Calculated properties

Compound & Symmetry & Functional & Lowest Γ-point phonon frequency excluding acoustic modes (imaginary reported as negative) [1/cm] \\
\hline
Mg$_{10}$CdPb & P$\bar{6}$2m & MACE-MPA-0 (machine-learned potential) & 46.28 \\